Simulation summary

Mo3Ti [P21/m] was studied in HSE06, where its average DOS within approximately ±0.2 eV of the Fermi level equals 0.471 states/eV per atom.
ScNbSi [I4/mmm] was studied in HSE06, where its average DOS within approximately ±0.2 eV of the Fermi level equals 0.817 states/eV per atom.
Within r2SCAN, a (110) slab of NiCoZrHf [Amm2] (film thickness 5.0 Å) is found to have an average DOS within approximately ±0.2 eV of the Fermi level of 0.871 states/eV per atom.
InPd3 [Pm-3m] was studied in vdW-DF-C09, where its average DOS within approximately ±0.2 eV of the Fermi level equals 0.803 states/eV per atom and its avg. Fermi velocity vF equals 3.499 10⁵ m/s.
A (110) slab of Al2Co3W [P4/mmm] (film thickness 3.9 Å) was studied in HSE06, where its average DOS within approximately ±0.2 eV of the Fermi level equals 0.361 states/eV per atom, its spin polarisation near the Fermi level equals -1.40 % and its highest spin magnetic moment among all atomic sites equals 1.745 Bohr magnetons.
Within PBEsol, a (110) slab of MoV [Fd-3m] (film thickness 10.8 Å) is found to have an average DOS within approximately ±0.2 eV of the Fermi level of 0.961 states/eV per atom.
A (10-10) slab of Y3Sb2S [P-3m1] (film thickness 3.6 Å) was studied in HSE06, where its average DOS within approximately ±0.2 eV of the Fermi level equals 0.596 states/eV per atom.
A (100) slab of SnZrMg [P4/nmm] (film thickness 10.2 Å) was studied in HSE06, where its average DOS within approximately ±0.2 eV of the Fermi level equals 0.481 states/eV per atom.
Within PBEsol, a (101) slab of GaRu4Y5 [P4/mmm] (film thickness 13.3 Å) (remark: doubtful) is found to have an average DOS within approximately ±0.2 eV of the Fermi level of 0.670 states/eV per atom.
A (10-10) slab of Sn2Ag2Mg2Sr [R-3m] (film thickness 4.1 Å) was studied in r2SCAN+D3(BJ) (remark: doubtful), where its average DOS within approximately ±0.2 eV of the Fermi level equals 0.353 states/eV per atom.
A (110) slab of ZnCuAs [F-43m] (film thickness 8.1 Å) was studied in r2SCAN, where its average DOS within approximately ±0.2 eV of the Fermi level equals 0.161 states/eV per atom.
Within r2SCAN+rVV10, Y3AsS2 [Immm] is found to have an average DOS within approximately ±0.2 eV of the Fermi level of 0.360 states/eV per atom.
Co4Rh3 [R-3m] was studied in PBEsol, where its average DOS within approximately ±0.2 eV of the Fermi level equals 1.392 states/eV per atom, its spin polarisation near the Fermi level equals -17.47 % and its highest spin magnetic moment among all atomic sites equals 1.787 Bohr magnetons.
A (001) slab of Hf2N [Pnnm] (film thickness 8.0 Å) was studied in r2SCAN, where its average DOS within approximately ±0.2 eV of the Fermi level equals 0.697 states/eV per atom.
Within LDA, a two-dimensional crystal of ordered Hf0.5Zr0.5SeTe [Pm] (4-layer) is found to have an average DOS within approximately ±0.2 eV of the Fermi level of 0.164 states/eV per atom.
Within r2SCAN, a (10-10) slab of Ga2Pd2ScLa [P-3m1] (film thickness 11.5 Å) (remark: doubtful) is found to have an average DOS within approximately ±0.2 eV of the Fermi level of 0.748 states/eV per atom.